Simulation summary

Within DFT (r2SCAN), TaPd<sub>2</sub>Cu in Pmmn, No. 59 is found to have a real part ε<sub>1</sub> of the complex permittivity for 633 nm light of 10 and an ε″(633 nm) of 26.
Sc<sub>2</sub>RuGa in P4/mmm, No. 123 was studied in DFT (r2SCAN), where its 450 nm reflectance equals 49 %, its 550 nm reflectance equals 50 %, its 633 nm reflectance equals 55 % and its 650 nm reflectance equals 56 %.
C<sub>26</sub>H<sub>20</sub>N<sub>2</sub> in C2, No. 5 was studied in r2SCAN+rVV10, where its shortest C–H bond length equals 1.08 Å, its shortest C–N bond length equals 1.28 Å and its shortest C–C distance equals 1.38 Å.
Within DFT (r2SCAN), Y<sub>8</sub>IrAu<sub>2</sub> in C2/m, No. 12 is found to have a DOS(E<sub>F</sub>) of 0.54 per eV per atom.
Ti<sub>2</sub>Co<sub>2</sub>RhIrSi<sub>2</sub> in P-4m2, No. 115 was studied in hybrid DFT (HSE06), where its calculated E<sub>gap</sub> equals 0.57 eV.
C<sub>12</sub>H<sub>14</sub>CoN<sub>4</sub>O<sub>5</sub>Se<sub>2</sub> in P-1, No. 2 was studied in r2SCAN+rVV10, where its shortest Co–N bond length equals 2.01 Å.
Ca<sub>3</sub>CuSn<sub>3</sub> in C2/m, No. 12 was studied in DFT (r2SCAN), where its bulk modulus equals 48 GPa.
La<sub>6</sub>CoIrIn<sub>2</sub> in I4/mmm, No. 139 was studied in DFT (r2SCAN), where its bare plasma frequency ω<sub>pl</sub> equals 3.08 eV, its RMS Fermi velocity equals 3.46 ×10⁵ m/s, its electrical resistivity times electron MFP equals 19.7 ×10⁻¹⁶ Ω m², its lowest Drude plasma frequency equals 2.71 eV, its ħω_p (max) equals 3.24 eV and its ρλ product along the best axis equals 18.0 ×10⁻¹⁶ Ω m².
Within DFT (r2SCAN), MnIr<sub>3</sub> in C2/m, No. 12 is found to have a magnetic moment of 0.00 Bohr magnetons per atom.
Within r2SCAN+U, BiNi<sub>4</sub>O<sub>8</sub> in R-3, No. 148 is found to have an electric field gradient V<sub>zz</sub> at Bi of -21.7 ×10²¹ V/m², a Bi quadrupolar asymmetry parameter η<sub>Q</sub> of 0.02, an abs(C<sub>Q</sub>) for Bi of 222 MHz and a Bi NQR frequency ν<sub>NQR</sub> (highest line) of 36.9 MHz.
Within DFT (r2SCAN), Sr<sub>2</sub>Pd<sub>3</sub>GaAl<sub>4</sub> in P-4m2, No. 115 is found to have an Al 3p electron count per atom (filled states) of 2.2 and a centroid of the occupied Al 3p PDOS (E<sub>F</sub> = 0) of -2.73 eV.
CaPd2Sn in Pmmn was studied in DFT (r2SCAN), where its colour parameter L* equals 78, its CIE 1976 a* coordinate equals 5, its CIELAB b* equals 12 and its CIELAB chroma C* equals 13.
Within r2SCAN+U, Li<sub>6</sub>Co<sub>2</sub>O<sub>7</sub> in P-1, No. 2 is found to have an effective mass of electrons of 3.20 m_e.
Within DFT (r2SCAN), Ca<sub>6</sub>ZrO<sub>8</sub> in Fm-3m, No. 225 is found to have a bulk/shear modulus ratio of 1.48, a longitudinal wave speed c<sub>L</sub> of 7.66 km/s, a transverse elastic wave velocity v<sub>t</sub> of 4.57 km/s, a mean acoustic wave velocity of 5.06 km/s, a T<sub>D</sub> of 618 K and a minimum lattice contribution to the thermal conductivity of 1.6 W/m·K.
Within DFT (r2SCAN), W<sub>2</sub>Fe in I4/mcm, No. 140 is found to have an abs. cross section per particle volume (small sphere in water, 400–700 nm) of 8.6 μm²/μm³ and an abs. cross section per particle volume (small sphere in water, 700–1350 nm) of 3.2 μm²/μm³.
Within DFT (r2SCAN), La<sub>3</sub>NiRh<sub>8</sub> in R-3m, No. 166 is found to have a DOS(E<sub>F</sub>) of 0.90 per eV per atom.